formula & symmetry & system & theory & remark & result \\
\hline
Si & Fd-3m & interstitial Ta at the perfect screw dislocation, Burgers vector 1/2⟨110⟩, line along ⟨110⟩, core structure: glide set, reconstructed with a double period, one defect per 15.4 Å of line & HSE06 on r2SCAN geometries & not checked against measurements & equilibrium charge state q at the dislocation core for EF = E_VBM + Eg/2 0.00 e; most stable charge state in the bulk with the Fermi level at mid-gap 0.00 e; charge transition level ε(+1/0) at the dislocation core, relative to the bulk VBM 0.40 eV; charge transition level ε(0/-1) at the dislocation core, relative to the bulk VBM 0.73 eV; ε(+2/+1) − E_VBM in the bulk 0.38 eV; ε(+1/0) − E_VBM in the bulk 0.55 eV \\
Zn4SeS3 & P-43m & point defect Rh(Zn), chemically ordered alloy & HSE06 & - & nearest-neighbor Rh-S distance (charge state +1) 2.32 angstrom; Δr(Rh) from the lattice site, q = +1 0.10 angstrom; nearest-neighbor Rh-S distance (charge state 0) 2.38 angstrom; Δr(Rh) from the lattice site, q = 0 0.04 angstrom; nearest-neighbor Rh-S distance (charge state -1) 2.36 angstrom; Δr(Rh) from the lattice site, q = -1 0.32 angstrom \\
Si/Ce co-substituted Pca2₁ ZrO2 (Si on 3.12% of cation sites, Ce on 3.12% of cation sites) & - & zero stress, single Zr30SiCeO64 SQS, lowest-energy unconstrained switching path found, 32 f.u. reversed & r2SCAN+rVV10 & not checked against measurements; the path passes a structure below both polar states; its saddle is one of uniform reversal & energy barrier for polarization reversal 2.6 meV per formula unit \\
a-In–Ga–Zn–O with cation ratio In:Ga:Zn = 3:2:1 & - & O atom (bonded to 1 In, 1 Ga and 2 Zn; 2.75 Å from the defect) at an O vacancy holding one H (charge -1; as H on metal; the missing O was bonded to 1 In, 2 Ga and 1 Zn; nearest metals Ga at 1.8 Å, In at 1.9 Å, Ga at 2.3 Å, Zn at 2.3 Å and Ga at 3.5 Å) & r2SCAN & such values missed their lab check; a learned potential made the glass; metals trap two of the electrons, and in HSE06 such forms are almost never as stable as charge +1 & ¹⁷O C_Q 2.62 MHz; asymmetry parameter of the nuclear quadrupole interaction 0.77 \\
reaction CH3COOH + Zr(OH)3(OZr(OH)3) → Zr(OH)3(OC(O)(CH3)) + Zr(OH)4 in aqueous solution & - & pure water as a continuum only, non-dissociated solutes at 1 mol/L & DLPNO-CCSD(T)/CBS//B3LYP-D4 plus ωB97M-V/SMD solvation & checked against only a few measurements & ΔrG(25 °C) 16.2 kJ/mol \\
amorphous In-Ga mixed oxide with a molar In-to-Ga ratio of 3:1 & - & O atom (bonded to 2 In and 1 Ga; to 1 In and 2 Ga without the defect; 2.62 Å from the defect) at interstitial H (charge -1; as a hydroxyl; nearest metals In at 2.6 Å, In at 2.6 Å, In at 2.7 Å, In at 2.7 Å and In at 3.1 Å) & r2SCAN & such values missed their lab check; a learned potential made the glass; metals trap two of the electrons, and in HSE06 such forms are almost never as stable as charge +1; includes a lasting rearrangement of the glass & ¹⁷O C_Q 4.93 MHz; asymmetry parameter of the nuclear quadrupole interaction 0.36 \\
W(110), with half a layer of O in threefold hollows (2×1) & - & C atom (in C2H5S; bonded to 2 H, C and S) of reacted EtSH (split into C2H5S (on W) and H (on W)), coverage 0.88 per nm² & r2SCAN on r2SCAN+rVV10 geometries & other products may be lower & Bader atomic charge q(C) in the electronic ground state -0.07 e; atoms-in-molecules (AIM) charge on C with the core vacancy present and its charge counted -1.05 e; screening electrons gained by the adsorbate with the core hole (Bader count, which overstates charge transfer) 0.69 \\
amorphous In-Ga mixed oxide with a molar In-to-Ga ratio of 2:1 & - & Ga atom (bonded to 5 O at 1.84 to 2.22 Å), defect-free quenched configuration #6 & r2SCAN & such values missed their lab check; a learned potential made the glass & C_Q (e²qQ/h) of ⁷¹Ga -25.3 MHz; asymmetry parameter of the nuclear quadrupole interaction 0.36 \\
O_i point defect near the interface of a-Al2O3 on a-InGaZn4O7 & - & 0.7 Å into the amorphous Al2O3 from interface 1, bonded to 1 Al + 3 Zn at charge +1, bonded to 1 Al + 1 Ga + 1 Zn at charge -2 & HISS & one site in one model; a metastable level in HSE06; the defect moves or rebonds away from this site; not converged with the cell's size; its depth differs with its charge; the same calculation in HSE06 missed its lab check & (+1/-1) charge transition level above the VBM of amorphous InGaZn4O7 1.77 eV \\
4H-SiC & - & S(C)-O(i) pair, 4H polytype, charge +1, spin 1/2, on the quasi-cubic site of C, about C1 symmetry, nucleus: Si with 4 C at 1.80 to 1.89 Å, 1.8 Å from the atom with the most spin & HSE06 & this charge is never the stable one & spin-up minus spin-down electron count in the atom's Voronoi cell 0.020 electrons; PAW-sphere s spin population of the atom -0.003 electrons; p-projected spin magnetization within the atom's PAW sphere -0.005 electrons; d-projected spin magnetization within the atom's PAW sphere 0.016 electrons \\
Sc/W co-doped tetragonal ZrO2 (P42/nmc) with 12.5% Sc and 6.25% W on the cation sites & - & fully relaxed, single Zr26Sc4W2O64 SQS & HSE06 & not checked against measurements; the tetragonal cell is distorted, and is tetragonal only on average & pseudocubic lattice parameter, shortest axis 5.063 angstrom; middle pseudocubic lattice parameter 5.083 angstrom; max(apc, bpc, cpc) 5.212 angstrom \\
wurtzite GaN & - & Al(Ga)-Ca(Ga) pair, charge +1, spin 1, about C1 symmetry, nucleus: N with 3 Ga at 1.96 to 1.98 Å and 1 Ca at 2.27 Å, with the most spin & PBEsol on HSE06 geometries & - & isotropic hyperfine parameter A_iso of ¹⁴N 5.80 MHz; axial part b of the ¹⁴N hyperfine interaction (A∥ = a_iso + 2b) 8.82 MHz; e²Qq/h (¹⁴N) 0.51 MHz; spin-up minus spin-down electron count in the atom's Voronoi cell 0.387 electrons \\
SOCl2 on a (2×2)-O overlayer at fcc hollows on Ir(111), θ_O = 1/4 ML & - & molecular adsorption, coverage 0.98 nm⁻² & r2SCAN+rVV10 & at best metastable, as a reacted form is lower in r2SCAN+rVV10 & shortest interfacial S-Ir bond, adsorbate S to substrate Ir 2.18 angstrom; largest S-Cl bond length change upon adsorption 0.012 angstrom; largest S-O bond length change upon adsorption -0.001 angstrom \\
pristine RuAl(110) & - & ordered monolayer of the thiol C4H10S (R-SH → RS* + ½ H2, R = butyl), 5.32 × 10¹⁴ molecules/cm², 2 per cell & BEEF-vdW on rev-vdW-DF2 geometries & not checked against measurements; r2SCAN+rVV10's magnetism here may be an artefact & energy of reaction per attached molecule starting from the unfunctionalised substrate and the gas (negative if downhill) -1.80 eV; work function Φ of the uncoated substrate 4.91 eV \\
Cu & Fm-3m & substitutional-interstitial Ni-C pair (Ni on the Cu site), cell with 108 lattice sites, defect–defect distance 3.13 Å, 3 bridging host atoms, C 6-fold coordinated to Cu & r2SCAN & not checked against measurements; may not be converged with the k-mesh & binding energy of the complex (positive if association is favoured) -0.044 eV \\
cubic BAs & F-43m & point defect H(i), overall spin moment 0 μB when the defect charge is +1, 1 μB when it is 0 & HSE06 & - & offset ΔQ of the potential energy curve minima for charge states +1 and 0 1.71 amu^½ Å; largest single-atom relaxation between charge states +1 and 0 0.41 angstrom \\